Computed values

r²SCAN on HSE06 geometries run on elemental silicon (Si), point defect Bi_Si, charge 0, spin 1/2, about Td symmetry, nucleus: Si with 4 Si at 2.36 Å, 5.91 Å from the atom with the most spin, mean of 24 alike (remark: the cell is far too small for this state) finished: net spin on the atom (in its Voronoi cell) = 0.003 electrons
r²SCAN on HSE06 geometries run on zinc-blende Si₀.₅Ge₀.₅, vanadium at an interstitial site, an ordered alloy, charge 0, spin 1/2, about C3v symmetry, nucleus: Si with 4 Ge at 2.38 to 2.42 Å and 1 V at 2.53 Å, 2.53 Å from the atom with the most spin (remark: the ground state is unsure) finished: net spin on the atom (in its Voronoi cell) = 0.002 electrons
PBEsol on HSE06 geometries run on C-type yttrium sesquioxide, Al_Y–Hf_Y center, charge 0, spin 1/2, on the Y site with 6 O at a mean 2.28 Å and the Y site with 6 O at a mean 2.28 Å, about C1 symmetry, nucleus: Y with 6 O at 2.26 to 2.35 Å, 3.8 Å from the atom with the most spin finished: net spin on the atom (in its Voronoi cell) = 0.111 electrons
DD-PBE0 on HSE06 geometries run on aluminium nitride (AlN), Hf_Al–O_N center, charge -1, spin 1/2, about Cs symmetry, nucleus: Hf with 1 O at 2.08 Å and 4 N at 2.09 to 2.84 Å, part of the defect and with the most spin finished: net spin on the atom (in its Voronoi cell) = 0.405 electrons
HSE06 run on gallium monophosphide (GaP), point defect P_Ga, charge +1, spin 1/2, about C3v symmetry, nucleus: Ga with 4 P at 2.34 to 2.39 Å, 6.14 Å from the atom with the most spin, mean of 3 alike finished: net spin on the atom (in its Voronoi cell) = 0.014 electrons, net s spin on the atom (in its PAW sphere) = 0.003 electrons, net p spin on the atom (in its PAW sphere) = 0.003 electrons, net d spin on the atom (in its PAW sphere) = 0.004 electrons
PBEsol on HSE06 geometries run on Si2N2O [Cmc21], vanadium (V, which isn't a vacancy) on Si's site, charge 0, spin 1/2, about C1 symmetry, nucleus: Si with 1 O at 1.62 Å and 3 N at 1.71 to 1.73 Å, 2.97 Å from the atom with the most spin finished: net spin on the atom (in its Voronoi cell) = 0.005 electrons
PBEsol on HSE06 geometries run on gallium monoarsenide (GaAs), Ga_As–Ga_As center, charge 0, spin 1, about Cs symmetry, nucleus: Ga with 4 Ga at 2.40 to 2.57 Å, part of the defect and with the most spin, mean of 2 alike (remark: the ground state is unsure; not a gapped ground state in this method) finished: net spin on the atom (in its Voronoi cell) = 0.197 electrons
PBEsol on HSE06 geometries run on HfZrO4 [Pc], Ga on Hf's site next to Ta on Hf's site, polar orthorhombic phase, Hf and Zr in alternate (001) planes, charge -1, spin 1/2, about C1 symmetry, nucleus: Zr with 7 O at 2.08 to 2.29 Å, 3.39 Å from the atom with the most spin finished: net spin on the atom (in its Voronoi cell) = 0.026 electrons
PBEsol on HSE06 geometries run on 4H-SiC [P63mc], Sc on Si's site next to vanadium (V, which isn't a vacancy) on Si's site, 4H polytype, charge -1, spin 1/2, on the quasi-cubic site of Si and the quasi-cubic site of Si, about C1 symmetry, nucleus: V with 4 C at 1.88 to 2.00 Å, part of the defect and with the most spin finished: net spin on the atom (in its Voronoi cell) = 0.890 electrons
r²SCAN on HSE06 geometries run on m-hafnium(IV) oxide, Ca_Hf–N_O center, charge +1, spin 1, on the O site with 3 Hf at a mean 2.08 Å, about C1 symmetry, nucleus: Hf with 7 O at 2.03 to 2.36 Å, 3.13 Å from the atom with the most spin finished: net spin on the atom (in its Voronoi cell) = 0.015 electrons
HSE06 run on α-quartz SiO2 [P3221], B on Si's site next to Zr on Si's site, charge 0, spin 1/2, about C1 symmetry, nucleus: Si with 4 O at 1.61 to 1.63 Å, 3.9 Å from the atom with the most spin finished: net spin on the atom (in its Voronoi cell) = -0.001 electrons
r²SCAN on HSE06 geometries run on alpha-aluminum(III) oxide [R3̄c], point defect Pd_Al, charge 0, spin 1/2, about C1 symmetry, nucleus: Pd with 6 O at 1.98 to 2.14 Å, part of the defect and with the most spin finished: net spin on the atom (in its Voronoi cell) = 0.613 electrons
HSE06 run on monoclinic ZrO2 [P21/c], La on Zr's site next to Ta on Zr's site, charge -1, spin 1/2, about C1 symmetry, nucleus: La with 7 O at 2.27 to 2.46 Å, part of the defect, 3.38 Å from the atom with the most spin finished: net spin on the atom (in its Voronoi cell) = 0.002 electrons, net f spin on the atom (in its PAW sphere) = 0.001 electrons
HSE06 run on h-BN [P63/mmc], Mg on B's site next to Mg on B's site, at the measured lattice, charge -1, spin 1/2, about C1 symmetry, nucleus: Mg with 4 N at 1.92 to 2.27 Å, part of the defect, 1.92 Å from the atom with the most spin (remark: this charge is never the stable one) finished: net spin on the atom (in its Voronoi cell) = 0.015 electrons, net s spin on the atom (in its PAW sphere) = -0.001 electrons, net p spin on the atom (in its PAW sphere) = 0.005 electrons, net d spin on the atom (in its PAW sphere) = 0.005 electrons
HSE06 run on germanium (Ge), point defect Au_Ge, at the measured lattice, charge 0, spin 1/2, about Cs symmetry, nucleus: Ge with 3 Ge at 2.43 to 2.48 Å and 1 Au at 2.48 Å, with the most spin, mean of 2 alike (remark: sensitive to the k-mesh) finished: net spin on the atom (in its Voronoi cell) = 0.158 electrons, net s spin on the atom (in its PAW sphere) = 0.013 electrons, net p spin on the atom (in its PAW sphere) = 0.082 electrons, net d spin on the atom (in its PAW sphere) = 0.001 electrons
r²SCAN on HSE06 geometries run on β-trisilicon tetranitride, B_Si–Si_N center, charge +1, spin 1/2, on the N site with 3 Si at a mean 1.73 Å, about C1 symmetry, nucleus: Si with 4 N at 1.72 to 1.75 Å, 4.04 Å from the atom with the most spin finished: net spin on the atom (in its Voronoi cell) = 0.011 electrons
DD-PBE0 on HSE06 geometries run on indium monophosphide (InP), point defect Ge_P, charge 0, spin 1/2, about C1 symmetry, nucleus: P with 4 In at 2.56 to 2.59 Å, 4.11 Å from the atom with the most spin (remark: sensitive to the k-mesh) finished: net spin on the atom (in its Voronoi cell) = 0.068 electrons
DD-PBE0 on HSE06 geometries run on rutile titanium(IV) oxide [P4₂/mnm], point defect Os_Ti, charge +2, spin 1, about C2h symmetry, nucleus: Ti with 6 O at 1.84 to 2.09 Å, 3.05 Å from the atom with the most spin, mean of 2 alike finished: net spin on the atom (in its Voronoi cell) = 0.010 electrons
r²SCAN on HSE06 geometries run on carbon (C) [Fd3̄m], point defect Sb_C, charge 0, spin 1/2, about C3v symmetry, nucleus: C with 4 C at 1.53 to 1.55 Å, 4.39 Å from the atom with the most spin, mean of 3 alike (remark: the cell is far too small for this state) finished: net spin on the atom (in its Voronoi cell) = 0.009 electrons
PBEsol on HSE06 geometries run on gallium mononitride (GaN), Al_Ga–Mn_Ga center, charge 0, spin 2, about Cs symmetry, nucleus: Ga with 4 N at 1.94 to 1.95 Å, 3.2 Å from the atom with the most spin, mean of 2 alike finished: net spin on the atom (in its Voronoi cell) = 0.014 electrons
HSE06 run on A-type lanthanum sesquioxide, Zr_La–Oᵢ center, charge +2, spin 1/2, about C1 symmetry, nucleus: La with 7 O at 2.34 to 2.74 Å, 4.76 Å from the atom with the most spin finished: net spin on the atom (in its Voronoi cell) = 0.002 electrons, net p spin on the atom (in its PAW sphere) = 0.001 electrons
r²SCAN on HSE06 geometries run on magnesium monoxide (MgO), point defect Hg_Mg, charge -1, spin 1/2, about Oh symmetry, nucleus: Hg with 6 O at 2.36 Å, part of the defect and with the most spin finished: net spin on the atom (in its Voronoi cell) = 0.315 electrons
HSE06 run on cassiterite (tin(IV) oxide), Nb_Sn–Zn_Sn center, charge 0, spin 1/2, about Cs symmetry, nucleus: Sn with 6 O at 2.01 to 2.14 Å, 2.14 Å from the atom with the most spin finished: net spin on the atom (in its Voronoi cell) = -0.006 electrons, net s spin on the atom (in its PAW sphere) = -0.004 electrons, net p spin on the atom (in its PAW sphere) = -0.007 electrons, net d spin on the atom (in its PAW sphere) = -0.002 electrons, net f spin on the atom (in its PAW sphere) = 0.001 electrons